Calculated properties

- Be3(BO3)(CO3)(OH) (space group P21, No. 4): HSE06 cell volume per atom 9.6 Å³ per atom
- ZrCoPd2 (space group P4/mmm, No. 123): r2SCAN cell volume per atom 15.0 Å³ per atom